Simulation summary

Q: What does TPSS give for alpha-mercury sulfide (at a pressure of 2 GPa)?
A: The calculated direct band gap is 1.351 eV.
In the lab, HgS (α (cinnabar, hexagonal), P3121) at ambient pressure shows a band gap of 2.0 eV.

Task: estimate the rev-vdW-DF2 result for BiAsSb2S3Te3 [Pm] (remark: doubtful: the gap is so narrow that the bands may be crossed or inverted).
Answer: calculated E_g 0.09 eV